Calculated properties

According to RPBE on r2SCAN geometries, vacancy-assisted gallium migration in hexagonal Re in P63/mmc, #194 (on Re's site, paired with a vacancy of Re) (remark: the same calculation in r2SCAN missed its lab check on differences between solutes) has a Q with thermal equilibrium vacancies of 4.56 eV and an activation energy of diffusion at a fixed vacancy concentration of 1.43 eV.
At the RPBE on r2SCAN geometries level, Be migration by the vacancy mechanism in Nb in Im-3m (on Nb's site, paired with a vacancy of Nb) (remark: the same calculation in r2SCAN missed its lab check on differences between solutes) shows a Q with thermal equilibrium vacancies of 3.12 eV and an activation energy of diffusion at a fixed vacancy concentration of 0.50 eV.
At the optB86b-vdW on r2SCAN geometries level, vacancy-assisted tantalum migration in cubic RuAl in Pm-3m, #221 (starting from Ta on Ru's site and a vacancy of Ru, whose lowest pair has Ta moved to Al's site, rich limits set by the pure elements or spontaneous vacancies, ignoring other compounds) (remark: the same calculation in r2SCAN missed its lab check; an upper bound; diffusion in real samples may be far faster) shows a Ru-rich activation energy for diffusion via equilibrium vacancies of 3.70 eV and an Al-rich activation energy for diffusion via equilibrium vacancies of 2.44 eV.
At the optB86b-vdW on r2SCAN geometries level, vacancy-assisted yttrium migration in trigonal Ta2N in P-31m, #162 (on Ta's site, paired with a vacancy of Ta, rich limits set by the pure elements or spontaneous vacancies, ignoring other compounds) (remark: the same calculation in r2SCAN missed its lab check; diffusion in real samples may be far faster) shows a Ta-rich activation energy for diffusion via equilibrium vacancies of 6.15 eV and a N-rich activation energy for diffusion via equilibrium vacancies of 4.60 eV.
According to RPBE on r2SCAN geometries, Li migration by the vacancy mechanism in V2N in P-31m (on V's site, paired with a vacancy of V, rich limits set by the pure elements or spontaneous vacancies, ignoring other compounds) (remark: the same calculation in r2SCAN missed its lab check; a structure wasn't relaxed in its final electronic state; diffusion in real samples may be far faster) has a V-rich activation energy for diffusion via equilibrium vacancies of 4.89 eV and a N-rich activation energy for diffusion via equilibrium vacancies of 3.62 eV.
According to r2SCAN, vacancy-assisted calcium migration in hexagonal MoP in P-6m2, #187 (on Mo's site, paired with a vacancy of Mo, rich limits set by the pure elements or spontaneous vacancies, ignoring other compounds) (remark: this method missed its lab check; a structure wasn't relaxed in its final electronic state; diffusion in real samples may be far faster) has a Mo-rich activation energy for diffusion via equilibrium vacancies of 6.02 eV and a P-rich activation energy for diffusion via equilibrium vacancies of 4.61 eV.
At the PBEsol on r2SCAN geometries level, vacancy-assisted lanthanum migration in cubic Al in Fm-3m, #225 (on Al's site, paired with a vacancy of Al) (remark: the same calculation in r2SCAN missed its lab check on differences between solutes) shows a Q with thermal equilibrium vacancies of 0.75 eV and an activation energy of diffusion at a fixed vacancy concentration of 0.06 eV.
At the RPBE on r2SCAN geometries level, vacancy-assisted osmium migration in orthorhombic ZrSi2 in Cmcm, #63 (on Zr's site, paired with a vacancy of Zr, axes c < a < b, rich limits set by the pure elements or spontaneous vacancies, ignoring other compounds) (remark: the same calculation in r2SCAN missed its lab check; an upper bound; diffusion in real samples may be far faster) shows a Zr-rich activation energy for diffusion via equilibrium vacancies of 6.32 eV and a Si-rich activation energy for diffusion via equilibrium vacancies of 4.66 eV.
At the RPBE on r2SCAN geometries level, Fe migration by the vacancy mechanism in Ru2Al3 in I4/mmm (on Ru's site, paired with a vacancy of Ru, rich limits set by the pure elements or spontaneous vacancies, ignoring other compounds) (remark: the same calculation in r2SCAN missed its lab check; an upper bound; diffusion in real samples may be far faster) shows a Ru-rich activation energy for diffusion via equilibrium vacancies of 5.10 eV and an Al-rich activation energy for diffusion via equilibrium vacancies of 3.42 eV.
According to PBEsol on r2SCAN geometries, vacancy-assisted gold migration in cubic ZrC in Fm-3m, #225 (on C's site, paired with a vacancy of C, rich limits set by the pure elements or spontaneous vacancies, ignoring other compounds) (remark: the same calculation in r2SCAN missed its lab check; diffusion in real samples may be far faster) has a Zr-rich activation energy for diffusion via equilibrium vacancies of 3.22 eV and a C-rich activation energy for diffusion via equilibrium vacancies of 4.19 eV.
According to PBEsol on r2SCAN geometries, vacancy-assisted gallium migration in orthorhombic Ni2Si in Pnma, #62 (on Ni's site, paired with a vacancy of Ni, axes b < a < c, rich limits set by the pure elements or spontaneous vacancies, ignoring other compounds) (remark: the same calculation in r2SCAN missed its lab check; diffusion in real samples may be far faster) has a Ni-rich activation energy for diffusion via equilibrium vacancies of 2.34 eV and a Si-rich activation energy for diffusion via equilibrium vacancies of 1.40 eV.
At the r2SCAN level, Fe migration by the vacancy mechanism in VN in P-6m2 (on N's site, paired with a vacancy of N, rich limits set by the pure elements or spontaneous vacancies, ignoring other compounds) (remark: this method missed its lab check; an upper bound; diffusion in real samples may be far faster) shows a V-rich activation energy for diffusion via equilibrium vacancies of 3.08 eV and a N-rich activation energy for diffusion via equilibrium vacancies of 5.79 eV.
At the optB86b-vdW on r2SCAN geometries level, vacancy-assisted osmium migration in hexagonal ZrB2 in P6/mmm, #191 (on Zr's site, paired with a vacancy of Zr, rich limits set by the pure elements or spontaneous vacancies, ignoring other compounds) (remark: the same calculation in r2SCAN missed its lab check; may not be converged with the cell's size; diffusion in real samples may be far faster) shows a Zr-rich activation energy for diffusion via equilibrium vacancies of 9.79 eV and a B-rich activation energy for diffusion via equilibrium vacancies of 6.63 eV.
At the r2SCAN level, vacancy-assisted beryllium migration in cubic NiSi2 in Fm-3m, #225 (on Si's site, paired with a vacancy of Si, rich limits set by the pure elements or spontaneous vacancies, ignoring other compounds) (remark: this method missed its lab check; an upper bound; diffusion in real samples may be far faster) shows a Ni-rich activation energy for diffusion via equilibrium vacancies of 1.68 eV and a Si-rich activation energy for diffusion via equilibrium vacancies of 1.85 eV.
At the PBEsol on r2SCAN geometries level, vacancy-assisted lithium migration in hexagonal MoC in P-6m2, #187 (on Mo's site, paired with a vacancy of Mo, rich limits set by the pure elements or spontaneous vacancies, ignoring other compounds) (remark: the same calculation in r2SCAN missed its lab check; diffusion in real samples may be far faster) shows a Mo-rich activation energy for diffusion via equilibrium vacancies of 8.52 eV and a C-rich activation energy for diffusion via equilibrium vacancies of 8.07 eV.
At the PBEsol on r2SCAN geometries level, vacancy-assisted gold migration in hexagonal TaN in P-6m2, #187 (on N's site, paired with a vacancy of N, rich limits set by the pure elements or spontaneous vacancies, ignoring other compounds) (remark: the same calculation in r2SCAN missed its lab check; may not be converged with the cell's size; diffusion in real samples may be far faster) shows a Ta-rich activation energy for diffusion via equilibrium vacancies of 5.25 eV and a N-rich activation energy for diffusion via equilibrium vacancies of 7.92 eV.